Ni6ZnGa8 (R-3), (10-11) surface, 11.1 Å film by N12 -> density of states N(E) averaged over approximately E_F ± 0.2 eV 0.436 states/eV per atom
(100) NbTi2CN2 surface (I4mm), slab thickness = 4.6 Å by PBEsol (remark: doubtful) -> density of states N(E) averaged over approximately E_F ± 0.2 eV 0.462 states/eV per atom
(0001) Au3Mn surface (P6_3/mmc), slab thickness = 7.0 Å by PBEsol+SOC (remark: not the ground state; doubtful) -> density of states N(E) averaged over approximately E_F ± 0.2 eV 0.404 states/eV per atom
Pt7Mg3, film, in (100) orientation,, roughly 14 Å in thickness, a {110} face of the cubic parent, outermost magnesium substituted with indium by HSE06 -> density of states N(E) averaged over approximately E_F ± 0.2 eV 0.406 states/eV per atom
Pd2AuIn2 (P4/mbm) by WC -> density of states N(E) averaged over approximately E_F ± 0.2 eV 0.329 states/eV per atom
(11-20) Sn2V4Nb3 surface (P-3m1), slab thickness = 4.5 Å by r2SCAN -> density of states N(E) averaged over approximately E_F ± 0.2 eV 1.102 states/eV per atom
(100) Sn2Ga2In3 surface (C2/m), slab thickness = 15.3 Å by r²SCAN+SOC (remark: doubtful) -> density of states N(E) averaged over approximately E_F ± 0.2 eV 0.372 states/eV per atom
(110) Sn5As4P surface (I4/mmm), slab thickness = 11.3 Å by r²SCAN+SOC -> density of states N(E) averaged over approximately E_F ± 0.2 eV 0.370 states/eV per atom
Sr5MgIn4 (P4/mmm) by r²SCAN+D4 -> density of states N(E) averaged over approximately E_F ± 0.2 eV 0.516 states/eV per atom
MnNiSn (F-43m), (110) surface, 4.1 Å film by r2SCAN -> density of states N(E) averaged over approximately E_F ± 0.2 eV 0.698 states/eV per atom, maximum site-projected spin moment 4.088 μB
(110) CuPd2V surface (P4/mmm), slab thickness = 5.8 Å by HSE06 -> density of states N(E) averaged over approximately E_F ± 0.2 eV 0.592 states/eV per atom
CaZnSn (P63mc) by v2-sregTM -> density of states N(E) averaged over approximately E_F ± 0.2 eV 0.110 states/eV per atom
HfZrBi (I4mm), (110) surface, 13.2 Å film by r2SCAN -> density of states N(E) averaged over approximately E_F ± 0.2 eV 0.991 states/eV per atom
(100) Ni2PdCo surface (I-4m2), slab thickness = 8.9 Å by rMS-RPBEl -> density of states N(E) averaged over approximately E_F ± 0.2 eV 0.925 states/eV per atom, spin polarization P close to the Fermi level -74.69 %, maximum site-projected spin moment 2.106 μB
NbTa2AsP2, film, in (010) orientation,, thickness ≈ 15 Å, indexed as {10-10} in the underlying hexagonal cell, V substituted for the outermost Ta by PBEsol -> density of states N(E) averaged over approximately E_F ± 0.2 eV 0.525 states/eV per atom, spin polarization P close to the Fermi level 2.29 %, maximum site-projected spin moment 1.272 μB
(11-20) Au2MgSrGe2 surface (P-3m1), slab thickness = 11.1 Å by r2SCAN (remark: doubtful) -> density of states N(E) averaged over approximately E_F ± 0.2 eV 0.428 states/eV per atom
LaIrGe2, (001) film, about 9 Å thick, with Cu for the outermost Ir by PBEsol -> density of states N(E) averaged over approximately E_F ± 0.2 eV 0.544 states/eV per atom
MoSi2, (101) film, about 12 Å thick, with Ge for the outermost Si by r2SCAN -> density of states N(E) averaged over approximately E_F ± 0.2 eV 0.459 states/eV per atom
(100) Zn2Rh2Sr surface (I4/mmm), slab thickness = 6.4 Å by r2SCAN -> density of states N(E) averaged over approximately E_F ± 0.2 eV 0.816 states/eV per atom
Y3Ru2Ge4 (C2/m) by N12 -> density of states N(E) averaged over approximately E_F ± 0.2 eV 0.497 states/eV per atom
(100) GaZn2Ti3 surface (Cmmm), slab thickness = 5.9 Å by r2SCAN -> density of states N(E) averaged over approximately E_F ± 0.2 eV 1.167 states/eV per atom
Ga6Ni2Co (P-3m1) by LDA -> density of states N(E) averaged over approximately E_F ± 0.2 eV 0.502 states/eV per atom
Zn8Rh (I4/mmm) by PBEsol -> density of states N(E) averaged over approximately E_F ± 0.2 eV 0.258 states/eV per atom
La4Br5Cl (C2/m) by r²SCAN-L -> density of states N(E) averaged over approximately E_F ± 0.2 eV 0.449 states/eV per atom
Pd3Rh2, film, in (0001) orientation,, roughly 11 Å in thickness, a {111} face of the cubic parent, outermost rhodium substituted with cobalt by MS1 (remark: doubtful: the cell isn't fully relaxed) -> density of states N(E) averaged over approximately E_F ± 0.2 eV 1.185 states/eV per atom, spin polarization P close to the Fermi level -69.99 %, maximum site-projected spin moment 2.185 μB
(10-11) Cu2Ir3 surface (R-3m), slab thickness = 4.6 Å by r2SCAN (remark: doubtful: the cells may differ in a second way, such as a distortion that only some of them made, so their differences needn't come from the stated change) -> density of states N(E) averaged over approximately E_F ± 0.2 eV 1.275 states/eV per atom
(110) Pd3Pt5 surface (P4/mmm), slab thickness = 9.8 Å by BEEF-vdW -> density of states N(E) averaged over approximately E_F ± 0.2 eV 1.803 states/eV per atom
(11-20) MoNbTi2C4 surface (R-3m), slab thickness = 6.1 Å by HSE06 -> density of states N(E) averaged over approximately E_F ± 0.2 eV 0.444 states/eV per atom
Hf4FePt (P4/mcc), (101) surface, 8.3 Å film by r2SCAN -> density of states N(E) averaged over approximately E_F ± 0.2 eV 0.978 states/eV per atom
NiPt3Fe2 (P4/mmm) by PBEsol -> density of states N(E) averaged over approximately E_F ± 0.2 eV 1.062 states/eV per atom, spin polarization P close to the Fermi level -25.84 %, maximum site-projected spin moment 2.888 μB
(110) AgAu4Nb surface (P4/mmm), slab thickness = 8.1 Å by HSE06 -> density of states N(E) averaged over approximately E_F ± 0.2 eV 0.446 states/eV per atom
ScLa4, film, in (110) orientation,, roughly 8 Å in thickness, a {100} face of the cubic parent, outermost lanthanum substituted with yttrium by HSE06 -> density of states N(E) averaged over approximately E_F ± 0.2 eV 1.528 states/eV per atom